r2SCAN gives CaZn5Al2 (Immm) a volume of 17.8 Å³ per atom.